First-principles data

- freestanding ZrO2 membrane with (100) faces and 8 cation layers, derived from the tetragonal P42/nmc polymorph, indexed on a 3.6 × 3.6 × 5.2 Å cell, with 1 H2O taken up on each face per 37 Å² cell: LDA on r2SCAN+rVV10 geometries (remark: not checked against measurements; it may have no barrier to the lower form; only metastable) ΔE vs. bulk m-phase (P21/c) and free H2O at 0 K 277.5 meV per cation
- isolated slab with 2 metal-atom layers built from bulk ferroelectric Pca21 HfO2 in the (010) orientation, polar axis c, with 2 H2O taken up on each face per 26 Å² cell: one-shot HSE06 on r2SCAN+rVV10 orbitals and geometries (remark: not checked against measurements) ΔE vs. bulk m-phase (P21/c) and free H2O at 0 K 54.2 meV per cation, parent-crystal ΔE vs. bulk monoclinic (P21/c) 71.9 meV per cation